DFT results

Interstitial Al in Al3Li [Pm-3m] (having pushed one Li off its site) was studied in r2SCAN + dilute-defect thermodynamics (remark: not checked against measurements), where its effective E_f of the defect in stoichiometric material at low T equals 2.36 eV.

A copper-on-aluminum antisite in CuAl [C2/m, monoclinic] (Al 2d site, unit cell with β = 125°) was studied in RPBE + dilute-defect thermodynamics (remark: not checked against measurements), where its effective E_f of the defect in stoichiometric material at low T equals 0.36 eV.

A native tungsten interstitial in Al5W [P6322, hexagonal] was studied in PBEsol + dilute-defect thermodynamics (remark: not checked against measurements; a host atom left its site as it relaxed; may depend on the cell's size), where its effective E_f of the defect in stoichiometric material at low T equals 5.83 eV.

A ruthenium-on-silicon antisite in Ru2Si [Pnma, orthorhombic] was studied in r2SCAN + dilute-defect thermodynamics (remark: not checked against measurements), where its effective E_f of the defect in stoichiometric material at low T equals 1.04 eV.

Within PBEsol + dilute-defect thermodynamics, a vacant palladium site in Pd2Al3 [P-3m1, trigonal] (remark: not checked against measurements) is found to have an effective E_f of the defect in stoichiometric material at low T of 0.91 eV.

Within PBEsol + dilute-defect thermodynamics, Zr on Al's site in Zr4Al3 [P6/mmm] (remark: not checked against measurements) is found to have an effective E_f of the defect in stoichiometric material at low T of 1.39 eV.

Within PBEsol + dilute-defect thermodynamics, interstitial Ca in Al2Ca [Fd-3m] (having pushed one Al off its site) (remark: not checked against measurements) is found to have an effective E_f of the defect in stoichiometric material at low T of 4.08 eV.

A native aluminum interstitial in Al4Ca [I4/mmm, tetragonal] was studied in RPBE + dilute-defect thermodynamics (remark: not checked against measurements), where its effective E_f of the defect in stoichiometric material at low T equals 1.78 eV.

A native nickel interstitial in nickel monosilicide [Pnma, orthorhombic] was studied in PBEsol + dilute-defect thermodynamics (remark: not checked against measurements), where its effective E_f of the defect in stoichiometric material at low T equals 1.35 eV.

Interstitial Si in Hf2Si [I4/mcm] was studied in RPBE + dilute-defect thermodynamics (remark: not checked against measurements), where its effective E_f of the defect in stoichiometric material at low T equals 4.41 eV.

Within r2SCAN + dilute-defect thermodynamics, Ti on Si's site in TiSi2 [Fddd] (with a the shortest axis and c the longest) (remark: not checked against measurements) is found to have an effective E_f of the defect in stoichiometric material at low T of 2.36 eV.

Within RPBE + dilute-defect thermodynamics, a vanadium-on-aluminum antisite in vanadium trialuminide [I4/mmm, tetragonal] (Al site (2b) in the TiAl3-type structure) (remark: not checked against measurements; it's magnetic in only some functionals) is found to have an effective E_f of the defect in stoichiometric material at low T of 1.19 eV.

Y on Al's site in Al3Y [P63/mmc] was studied in RPBE + dilute-defect thermodynamics (remark: not checked against measurements), where its effective E_f of the defect in stoichiometric material at low T equals 2.64 eV.

Within r2SCAN + dilute-defect thermodynamics, a palladium-on-silicon antisite in palladium monosilicide [Pnma, orthorhombic] (remark: not checked against measurements) is found to have an effective E_f of the defect in stoichiometric material at low T of 1.67 eV.

Within RPBE + dilute-defect thermodynamics, Pt vacancy in PtAl [P213] (remark: not checked against measurements) is found to have an effective E_f of the defect in stoichiometric material at low T of 1.41 eV.

Within r2SCAN + dilute-defect thermodynamics, Cu vacancy in Cu3Al [Pmmn] (the 4e Cu site, with the a axis shorter than b) (remark: not checked against measurements) is found to have an effective E_f of the defect in stoichiometric material at low T of 1.05 eV.

A native silicon interstitial in cobalt monosilicide [P213, cubic] (forcing a single Co atom off its regular site) was studied in RPBE + dilute-defect thermodynamics (remark: not checked against measurements; may not be converged with the cell's size), where its effective E_f of the defect in stoichiometric material at low T equals 5.92 eV.

Within PBEsol + dilute-defect thermodynamics, a native aluminum interstitial in Al8Mo3 [C2/m, monoclinic] (β = 101°) (remark: not checked against measurements; a host atom left its site as it relaxed; may not be converged with the cell's size) is found to have an effective E_f of the defect in stoichiometric material at low T of 3.70 eV.

Within RPBE + dilute-defect thermodynamics, Al vacancy in Al3Nb [I4/mmm] (the 4d Al site, D022 structure) (remark: not checked against measurements) is found to have an effective E_f of the defect in stoichiometric material at low T of 2.06 eV.

A vacant nickel site in Ni2Al3 [P-3m1, trigonal] was studied in PBEsol + dilute-defect thermodynamics (remark: not checked against measurements), where its effective E_f of the defect in stoichiometric material at low T equals 0.68 eV.

A native zirconium interstitial in zirconium trialuminide [Pm-3m, cubic] was studied in RPBE + dilute-defect thermodynamics (remark: not checked against measurements), where its effective E_f of the defect in stoichiometric material at low T equals 3.27 eV.

Within r2SCAN + dilute-defect thermodynamics, a vacant aluminum site in Os2Al3 [I4/mmm, tetragonal] (crystallographic Al site with multiplicity 4 and Wyckoff letter e) (remark: not checked against measurements) is found to have an effective E_f of the defect in stoichiometric material at low T of 2.55 eV.

Within RPBE + dilute-defect thermodynamics, off-center Si on Y's site in yttrium monosilicide [Cmcm, orthorhombic] (remark: not checked against measurements) is found to have an effective E_f of the defect in stoichiometric material at low T of 2.58 eV.

An aluminum-on-molybdenum antisite in Mo3Al [Pm-3n, cubic] was studied in r2SCAN + dilute-defect thermodynamics (remark: not checked against measurements), where its effective E_f of the defect in stoichiometric material at low T equals 1.38 eV.

Pd vacancy in Pd2Si [P-62m] (the 3g Pd site) was studied in RPBE + dilute-defect thermodynamics (remark: not checked against measurements; the crystal distorts easily, so it may depend on the cell), where its effective E_f of the defect in stoichiometric material at low T equals 0.88 eV.

Au vacancy in AuAl [P21/m] (the 2e Au site whose nearest neighbor is Al at 2.59 Å, cell with β = 92°) was studied in RPBE + dilute-defect thermodynamics (remark: not checked against measurements), where its effective E_f of the defect in stoichiometric material at low T equals 0.65 eV.

An aluminum-on-ruthenium antisite in Ru2Al3 [I4/mmm, tetragonal] was studied in RPBE + dilute-defect thermodynamics (remark: not checked against measurements), where its effective E_f of the defect in stoichiometric material at low T equals 1.73 eV.

Within RPBE + dilute-defect thermodynamics, a native silicon interstitial in rhodium silicide [Pnma, orthorhombic] (remark: not checked against measurements; may not be converged with the cell's size; may depend on the cell's size) is found to have an effective E_f of the defect in stoichiometric material at low T of 2.64 eV.

Within r2SCAN + dilute-defect thermodynamics, a native nickel interstitial in trinickel silicide [Pm-3m, cubic] (remark: not checked against measurements; a host atom left its site as it relaxed; may not be converged with the cell's size) is found to have an effective E_f of the defect in stoichiometric material at low T of 3.90 eV.

Within PBEsol + dilute-defect thermodynamics, a native molybdenum interstitial in trimolybdenum silicide [Pm-3n, cubic] (forcing a single Si atom off its regular site) (remark: not checked against measurements) is found to have an effective E_f of the defect in stoichiometric material at low T of 7.90 eV.

A titanium-on-silicon antisite in titanium monosilicide [Pnma, orthorhombic] was studied in PBEsol + dilute-defect thermodynamics (remark: not checked against measurements; it's magnetic in only some functionals), where its effective E_f of the defect in stoichiometric material at low T equals 3.33 eV.

Within PBEsol + dilute-defect thermodynamics, Si vacancy in PtSi [Pnma] (remark: not checked against measurements; the crystal distorts easily, so it may depend on the cell) is found to have an effective E_f of the defect in stoichiometric material at low T of 0.48 eV.